Relaxed structures from a DFT study of Au on Al's site at the Sb core of the 90° Shockley partial in AlSb (F-43m)

They can include metastable forms and reference structures, such as a clean host or a free molecule. Learned potentials proposed many of the starting structures, and made any amorphous part.

The defect in the dipole's cell (Al287AuSb288, charge -2), relaxed in r2SCAN:
576
Lattice="21.3824 -21.4636 0.0156 23.9224 21.4636 -0.0279 0 0 17.4789" pbc="T T T"
Sb 22.239 -18.339 0.014
Al 24.737 -17.435 0.016
Sb 17.063 -14.753 0.01
Sb 24.632 -14.757 0.01
Al 19.587 -13.857 0.014
Sb 11.958 -11.172 0.024
Sb 19.56 -11.172 0.01
Al 22.087 -10.281 0.008
Sb 22.128 -7.601 0.009
Sb 29.633 -7.609 -0.002
Al 9.372 -6.664 0.019
Al 17.094 -6.691 0.001
Al 24.653 -6.7 0.004
Al 32.145 -6.728 0.019
Sb 32.227 -4.057 0.015
Sb 39.48 -4.149 -0.007
Sb 9.277 -3.985 0.02
Sb 24.787 -4.021 0.003
Al 4.171 -3.117 0.015
Al 19.794 -3.127 0.001
Sb 20.167 -0.467 -0.003
Al 1.227 0.451 0.027
Sb 23.031 3.121 -0.002
Sb 38.56 3.059 -0.005
Sb 15.636 3.262 -0.008
Al 25.571 4.033 -0.003
Al 41.068 4.022 -0.006
Al 18.128 4.08 0.002
Sb 18.204 6.734 0.007
Sb 25.692 6.71 0.001
Sb 33.312 6.684 0.049
Al 20.706 7.612 0
Al 28.232 7.597 0.006
Al 35.868 7.575 -0.006
Sb 13.214 10.254 -0.015
Sb 20.729 10.277 0.006
Sb 28.268 10.282 0.003
Al 15.718 11.128 0.025
Al 23.232 11.185 -0.003
Al 30.799 11.183 0.016
Sb 23.189 13.86 -0.006
Sb 30.77 13.869 -0.002
Al 18.185 14.666 -0.002
Al 25.698 14.761 -0.008
Sb 25.582 17.436 -0.018
Al 20.54 18.313 -0.013
Sb 3.781 -0.451 0.095
Al 8.661 0.433 0.062
Al 33.303 3.979 0.064
Sb 15.688 13.783 0.066
Al 34.748 -3.197 0.222
Al 15.096 0.673 0.319
Sb 35.304 -0.597 0.705
Al 12.732 0.664 1.402
Sb 13.323 -3.889 2.019
Sb 37.9 -0.676 1.966
Al 13.262 -6.594 2.118
Sb 31.369 -0.495 2.119
Al 26.477 0.46 2.104
Sb 11.939 3.172 2.057
Al 7.063 4.079 2.141
Al 14.384 4.15 2.149
Al 9.474 7.636 2.119
Sb 18.476 -18.327 2.192
Al 20.986 -17.426 2.199
Sb 20.868 -14.75 2.195
Sb 28.364 -14.723 2.17
Al 15.743 -13.897 2.194
Al 23.38 -13.857 2.192
Sb 15.746 -11.189 2.189
Sb 23.344 -11.181 2.189
Sb 30.829 -11.176 2.166
Al 33.348 -10.351 2.181
Al 18.286 -10.283 2.196
Al 25.853 -10.275 2.189
Al 10.696 -10.229 2.212
Sb 33.341 -7.707 2.185
Sb 18.332 -7.592 2.202
Sb 25.886 -7.603 2.186
Sb 10.709 -7.514 2.201
Al 20.876 -6.704 2.194
Al 28.401 -6.715 2.179
Sb 5.493 -3.99 2.208
Sb 21.013 -4.023 2.2
Sb 28.505 -4.04 2.176
Al 38.267 -3.307 2.2
Al 31.021 -3.165 2.188
Al 15.97 -3.067 2.16
Al 23.559 -3.115 2.183
Al 8.02 -3.038 2.244
Sb 23.912 -0.448 2.169
Al 19.044 0.442 2.216
Al 42.796 0.468 2.158
Sb 4.604 3.118 2.183
Sb 19.297 3.115 2.188
Sb 26.837 3.127 2.173
Al 37.164 3.869 2.176
Al 21.808 4.023 2.187
Al 29.422 3.99 2.174
Sb 37.128 6.601 2.174
Sb 21.93 6.698 2.186
Sb 29.507 6.686 2.186
Sb 14.451 6.791 2.184
Al 16.964 7.608 2.191
Al 24.444 7.61 2.186
Al 32.059 7.585 2.236
Sb 16.974 10.263 2.206
Sb 24.485 10.29 2.185
Sb 32.087 10.291 2.207
Al 19.473 11.153 2.193
Al 27.007 11.193 2.186
Sb 19.433 13.816 2.195
Sb 26.98 13.876 2.181
Al 21.92 14.739 2.182
Al 29.504 14.791 2.186
Sb 21.803 17.41 2.171
Al 24.287 18.328 2.167
Sb 23.936 21 2.178
Al 35.839 -6.853 2.301
Sb 16.549 -0.448 2.255
Al 5.104 0.462 2.253
Sb 34.521 3.025 2.3
Sb 35.8 -4.213 2.418
Sb 7.707 -0.364 2.412
Al 33.85 0.409 2.649
Sb 12.772 -0.403 3.934
Al 38.915 0.437 4.229
Al 30.117 0.452 4.249
Sb 14.506 -7.52 4.339
Al 12.165 -3 4.264
Sb 27.6 -0.454 4.329
Sb 41.507 -0.463 4.291
Sb 15.552 3.111 4.313
Al 41.092 4.018 4.343
Al 10.736 4.121 4.266
Sb 10.72 6.777 4.293
Sb 22.25 -18.334 4.383
Al 24.749 -17.432 4.385
Sb 17.061 -14.762 4.375
Sb 24.627 -14.761 4.378
Al 19.589 -13.865 4.377
Al 27.126 -13.863 4.37
Sb 11.959 -11.188 4.388
Sb 19.563 -11.183 4.375
Sb 27.078 -11.197 4.37
Al 22.089 -10.289 4.373
Al 29.582 -10.321 4.356
Al 14.484 -10.233 4.364
Sb 29.579 -7.669 4.365
Sb 22.132 -7.611 4.372
Al 32.101 -6.881 4.37
Al 17.07 -6.659 4.384
Al 24.653 -6.703 4.369
Al 9.454 -6.539 4.391
Sb 32.093 -4.248 4.36
Sb 39.491 -4.114 4.41
Sb 17.169 -3.97 4.394
Sb 24.784 -4.028 4.364
Sb 9.483 -3.806 4.394
Al 4.146 -3.128 4.382
Al 19.76 -3.109 4.381
Al 27.309 -3.126 4.357
Sb 3.781 -0.457 4.378
Al 15.272 0.425 4.411
Al 1.254 0.462 4.36
Al 22.708 0.452 4.387
Sb 23.043 3.12 4.369
Sb 30.671 3.092 4.39
Sb 38.553 3.102 4.353
Sb 8.241 3.259 4.358
Al 18.055 4.006 4.364
Al 25.583 4.03 4.358
Sb 33.32 6.64 4.439
Sb 18.17 6.679 4.374
Sb 25.705 6.714 4.365
Al 13.215 7.646 4.365
Al 20.678 7.577 4.37
Al 28.244 7.612 4.364
Al 35.872 7.556 4.367
Sb 20.715 10.247 4.372
Sb 13.209 10.292 4.372
Sb 28.293 10.306 4.366
Al 15.731 11.107 4.403
Al 23.217 11.168 4.37
Al 30.827 11.235 4.38
Sb 15.715 13.75 4.446
Sb 23.18 13.843 4.366
Sb 30.837 13.94 4.366
Al 18.189 14.686 4.39
Al 25.686 14.748 4.362
Sb 25.565 17.422 4.353
Al 20.549 18.333 4.351
Sb 20.15 -0.448 4.453
Al 33.305 3.924 4.49
Al 34.52 -3.295 4.591
Al 8.826 0.669 4.695
Sb 33.997 -0.68 5.151
Al 11.185 0.657 5.78
Sb 31.342 -0.668 6.327
Sb 11.912 3.17 6.433
Sb 15.766 -11.157 6.546
Sb 30.832 -11.18 6.541
Al 13.257 -6.598 6.546
Sb 21.025 -4.031 6.55
Sb 13.313 -3.889 6.538
Al 30.962 -3.298 6.54
Sb 37.91 -0.513 6.474
Al 26.459 0.477 6.534
Al 42.78 0.457 6.474
Al 14.405 4.039 6.51
Al 21.794 4.008 6.547
Al 29.39 4.025 6.55
Sb 14.437 6.706 6.531
Al 9.482 7.626 6.495
Al 24.44 7.596 6.548
Al 27.002 11.176 6.55
Sb 26.969 13.856 6.544
Al 21.923 14.744 6.549
Al 29.489 14.768 6.543
Sb 21.808 17.421 6.538
Al 24.296 18.338 6.539
Sb 23.962 21.016 6.517
Sb 18.455 -18.337 6.563
Al 20.974 -17.437 6.568
Sb 20.856 -14.759 6.567
Sb 28.363 -14.716 6.572
Al 23.372 -13.868 6.565
Al 15.791 -13.849 6.562
Sb 23.331 -11.192 6.562
Al 18.305 -10.274 6.558
Al 25.841 -10.292 6.553
Al 33.342 -10.325 6.573
Al 10.697 -10.24 6.573
Sb 33.335 -7.677 6.583
Sb 18.347 -7.592 6.552
Sb 25.864 -7.623 6.557
Sb 10.707 -7.524 6.571
Al 28.378 -6.757 6.554
Al 35.844 -6.845 6.638
Al 20.889 -6.706 6.555
Sb 28.446 -4.094 6.555
Sb 5.468 -4.022 6.557
Al 38.222 -3.195 6.566
Al 7.982 -3.061 6.559
Al 23.57 -3.121 6.551
Al 15.925 -3.037 6.601
Sb 23.933 -0.457 6.559
Al 18.828 0.449 6.62
Al 4.896 0.453 6.604
Sb 4.599 3.129 6.559
Sb 19.269 3.107 6.554
Sb 26.822 3.141 6.552
Al 37.278 4.002 6.579
Al 7.068 4.088 6.571
Sb 21.922 6.686 6.552
Sb 29.495 6.711 6.558
Sb 37.187 6.693 6.557
Al 16.944 7.575 6.561
Al 32.049 7.593 6.596
Sb 16.969 10.234 6.585
Sb 24.481 10.276 6.551
Sb 32.084 10.296 6.568
Al 19.471 11.129 6.558
Sb 19.444 13.792 6.559
Sb 35.804 -4.197 6.711
Sb 7.382 -0.441 6.653
Sb 34.737 3.079 6.696
Sb 16.217 -0.365 6.77
Al 35.473 0.486 7.027
Sb 11.153 -0.428 8.294
Al 11.796 -3.027 8.624
Al 30.344 0.45 8.624
Al 39.14 0.432 8.622
Al 10.748 4.105 8.632
Sb 24.632 -14.757 8.75
Al 27.12 -13.817 8.743
Sb 27.091 -11.154 8.741
Al 14.495 -10.266 8.738
Al 22.086 -10.282 8.748
Al 29.604 -10.28 8.726
Sb 14.538 -7.57 8.708
Sb 22.126 -7.602 8.748
Sb 29.626 -7.614 8.74
Al 17.093 -6.693 8.741
Al 24.651 -6.702 8.744
Sb 39.476 -4.133 8.727
Sb 17.226 -4.016 8.735
Sb 24.782 -4.023 8.743
Al 19.793 -3.129 8.74
Al 27.311 -3.114 8.737
Sb 20.163 -0.468 8.734
Sb 27.747 -0.452 8.663
Sb 41.656 -0.471 8.691
Al 22.69 0.455 8.72
Sb 8.305 3.123 8.724
Sb 23.028 3.121 8.736
Sb 30.697 3.111 8.711
Sb 15.635 3.262 8.732
Al 25.567 4.034 8.735
Al 41.098 4.028 8.737
Al 18.128 4.079 8.743
Sb 18.203 6.733 8.748
Sb 25.689 6.711 8.739
Sb 10.713 6.758 8.677
Al 13.22 7.603 8.715
Al 20.707 7.608 8.74
Al 28.228 7.599 8.745
Al 35.87 7.569 8.747
Sb 13.215 10.253 8.726
Sb 20.731 10.273 8.745
Sb 28.266 10.283 8.741
Al 23.233 11.183 8.737
Sb 23.192 13.858 8.734
Sb 30.77 13.871 8.735
Al 18.185 14.671 8.732
Al 25.701 14.76 8.731
Sb 25.587 17.435 8.722
Al 20.545 18.312 8.725
Sb 22.241 -18.338 8.756
Al 24.739 -17.434 8.756
Sb 17.062 -14.751 8.754
Al 19.59 -13.856 8.755
Sb 11.956 -11.178 8.763
Sb 19.559 -11.173 8.75
Al 9.372 -6.664 8.757
Al 32.14 -6.747 8.764
Sb 32.198 -4.074 8.766
Sb 9.278 -3.985 8.759
Al 4.176 -3.116 8.755
Sb 3.79 -0.449 8.834
Al 8.663 0.434 8.802
Al 1.239 0.455 8.766
Sb 38.576 3.079 8.762
Al 33.314 3.935 8.839
Sb 33.324 6.648 8.775
Al 15.721 11.119 8.767
Al 30.798 11.186 8.751
Sb 15.694 13.775 8.813
Al 34.726 -3.276 8.956
Al 15.096 0.673 9.059
Sb 35.24 -0.665 9.477
Al 12.733 0.664 10.142
Sb 37.885 -0.666 10.696
Sb 13.324 -3.888 10.758
Al 26.461 0.463 10.848
Sb 11.939 3.172 10.797
Sb 18.475 -18.326 10.943
Al 20.986 -17.425 10.942
Sb 20.867 -14.75 10.936
Sb 28.364 -14.723 10.91
Al 15.743 -13.898 10.943
Al 23.379 -13.858 10.933
Sb 15.746 -11.19 10.931
Sb 23.342 -11.182 10.929
Sb 30.829 -11.177 10.907
Al 33.348 -10.353 10.923
Al 18.285 -10.284 10.938
Al 25.851 -10.276 10.93
Sb 33.339 -7.709 10.931
Sb 18.331 -7.593 10.942
Sb 25.883 -7.605 10.927
Sb 10.709 -7.514 10.939
Al 20.875 -6.705 10.934
Al 28.397 -6.718 10.923
Al 13.262 -6.594 10.857
Sb 5.494 -3.99 10.948
Sb 21.011 -4.024 10.939
Sb 28.498 -4.044 10.92
Al 38.252 -3.309 10.934
Al 15.97 -3.067 10.899
Al 23.556 -3.116 10.925
Sb 31.339 -0.503 10.866
Sb 23.901 -0.449 10.906
Al 42.802 0.47 10.894
Sb 4.604 3.118 10.924
Sb 19.297 3.115 10.928
Sb 26.834 3.128 10.907
Al 21.808 4.022 10.927
Al 29.419 3.995 10.923
Al 7.064 4.079 10.881
Al 14.384 4.15 10.889
Sb 37.127 6.602 10.926
Sb 21.93 6.696 10.926
Sb 29.506 6.69 10.921
Sb 14.451 6.791 10.924
Al 9.474 7.636 10.86
Al 16.965 7.608 10.933
Al 24.444 7.61 10.926
Sb 24.486 10.289 10.925
Sb 32.088 10.288 10.933
Al 19.473 11.152 10.928
Al 27.007 11.193 10.925
Sb 19.434 13.815 10.926
Sb 26.981 13.876 10.921
Al 21.922 14.738 10.919
Al 29.504 14.791 10.925
Sb 21.805 17.409 10.908
Al 24.29 18.328 10.904
Sb 23.941 21 10.907
Al 10.696 -10.23 10.952
Al 35.836 -6.853 11.04
Al 31.013 -3.173 10.954
Al 8.02 -3.038 10.984
Sb 16.55 -0.448 10.994
Al 19.045 0.441 10.957
Al 5.106 0.462 10.995
Al 37.16 3.87 10.953
Al 32.06 7.581 10.962
Sb 16.974 10.262 10.951
Sb 34.518 3.016 11.071
Sb 35.789 -4.213 11.171
Sb 7.708 -0.364 11.152
Al 33.795 0.407 11.447
Sb 12.772 -0.403 12.674
Al 12.165 -2.999 13.003
Sb 41.505 -0.468 13.007
Al 38.907 0.426 13.027
Al 30.101 0.453 13.006
Al 10.736 4.121 13.006
Sb 10.72 6.777 13.033
Sb 22.247 -18.336 13.125
Al 24.747 -17.434 13.125
Sb 17.058 -14.766 13.121
Sb 24.626 -14.762 13.118
Al 19.585 -13.868 13.119
Al 27.125 -13.864 13.11
Sb 11.959 -11.183 13.128
Sb 19.562 -11.185 13.116
Sb 27.077 -11.198 13.11
Al 22.088 -10.29 13.114
Al 29.581 -10.321 13.097
Al 14.484 -10.23 13.106
Sb 29.579 -7.67 13.106
Sb 22.131 -7.612 13.112
Sb 14.506 -7.517 13.079
Al 32.099 -6.872 13.115
Al 17.071 -6.658 13.124
Al 24.652 -6.703 13.11
Al 9.453 -6.539 13.13
Sb 32.114 -4.244 13.11
Sb 39.49 -4.125 13.137
Sb 17.169 -3.969 13.134
Sb 24.782 -4.028 13.105
Sb 9.483 -3.806 13.133
Al 4.144 -3.129 13.121
Al 19.761 -3.108 13.121
Al 27.307 -3.123 13.103
Sb 3.778 -0.458 13.116
Sb 27.587 -0.451 13.064
Al 1.249 0.459 13.099
Al 22.711 0.452 13.131
Sb 15.553 3.111 13.052
Sb 23.045 3.12 13.108
Sb 30.667 3.095 13.124
Sb 38.534 3.089 13.123
Sb 8.241 3.259 13.098
Al 18.056 4.005 13.104
Al 25.585 4.029 13.099
Al 41.068 4.01 13.092
Sb 18.17 6.679 13.115
Sb 25.708 6.713 13.104
Al 13.215 7.646 13.105
Al 20.678 7.578 13.109
Al 28.247 7.612 13.105
Al 35.87 7.562 13.123
Sb 20.714 10.249 13.11
Sb 13.208 10.292 13.113
Sb 28.294 10.306 13.105
Al 15.727 11.117 13.144
Al 23.217 11.168 13.109
Al 30.829 11.231 13.114
Sb 23.178 13.843 13.105
Sb 30.838 13.937 13.103
Al 18.187 14.683 13.118
Al 25.685 14.748 13.102
Sb 25.562 17.422 13.093
Al 20.544 18.33 13.084
Sb 20.152 -0.448 13.194
Al 15.273 0.425 13.151
Sb 33.31 6.666 13.164
Sb 15.708 13.761 13.192
Al 34.515 -3.2 13.323
Al 33.297 3.961 13.262
Al 8.825 0.669 13.437
Sb 34.099 -0.597 13.942
Al 11.184 0.656 14.52
Sb 31.369 -0.67 15.034
Sb 37.918 -0.564 15.219
Al 42.762 0.447 15.214
Sb 11.912 3.169 15.173
Al 14.406 4.039 15.25
Al 9.481 7.627 15.234
Sb 18.445 -18.344 15.305
Al 20.962 -17.443 15.307
Sb 20.854 -14.763 15.307
Sb 28.362 -14.716 15.311
Al 23.369 -13.871 15.304
Al 15.784 -13.84 15.303
Sb 23.33 -11.194 15.302
Sb 30.833 -11.178 15.281
Sb 15.771 -11.148 15.286
Al 18.307 -10.268 15.298
Al 25.839 -10.293 15.293
Al 33.342 -10.319 15.313
Al 10.697 -10.235 15.312
Sb 33.338 -7.672 15.322
Sb 18.35 -7.587 15.292
Sb 25.863 -7.625 15.296
Sb 10.707 -7.52 15.31
Al 28.377 -6.756 15.293
Al 20.891 -6.703 15.296
Al 13.258 -6.596 15.285
Sb 28.453 -4.096 15.293
Sb 5.466 -4.025 15.296
Sb 21.027 -4.029 15.29
Sb 13.313 -3.887 15.278
Al 30.965 -3.281 15.275
Al 38.244 -3.196 15.304
Al 7.98 -3.061 15.299
Al 23.572 -3.119 15.293
Al 15.926 -3.035 15.341
Sb 23.939 -0.457 15.303
Al 4.89 0.451 15.344
Al 26.467 0.475 15.282
Sb 4.598 3.128 15.299
Sb 19.271 3.107 15.294
Sb 26.823 3.14 15.292
Al 21.797 4.009 15.288
Al 29.392 4.023 15.289
Al 37.192 3.98 15.326
Al 7.067 4.088 15.31
Sb 14.437 6.706 15.271
Sb 21.923 6.688 15.292
Sb 29.497 6.711 15.298
Sb 37.195 6.689 15.297
Al 16.943 7.578 15.3
Al 24.442 7.596 15.289
Al 32.048 7.604 15.335
Sb 16.966 10.238 15.323
Sb 24.481 10.276 15.291
Sb 32.083 10.305 15.306
Al 19.469 11.133 15.296
Al 27.004 11.176 15.29
Sb 19.439 13.794 15.295
Sb 26.968 13.856 15.284
Al 21.919 14.745 15.288
Al 29.49 14.763 15.282
Sb 21.802 17.421 15.276
Al 24.289 18.338 15.277
Sb 23.951 21.014 15.253
Al 35.836 -6.801 15.379
Sb 35.802 -4.158 15.443
Sb 7.378 -0.441 15.393
Al 18.831 0.449 15.362
Sb 34.668 3.134 15.427
Sb 16.219 -0.364 15.51
Au 35.59 0.656 15.806
Sb 11.151 -0.429 17.033
Al 30.382 0.439 17.322
Al 39.126 0.409 17.334
Sb 14.54 -7.566 17.448
Al 11.795 -3.027 17.364
Sb 27.773 -0.45 17.406
Sb 41.653 -0.474 17.442
Al 10.748 4.105 17.371
Sb 10.713 6.758 17.416
Al 27.12 -13.816 17.482
Sb 27.093 -11.152 17.48
Al 14.495 -10.261 17.475
Al 29.606 -10.275 17.465
Sb 17.227 -4.014 17.475
Al 27.318 -3.109 17.47
Al 22.696 0.455 17.463
Sb 8.304 3.123 17.463
Sb 30.697 3.108 17.45
Al 13.22 7.604 17.454
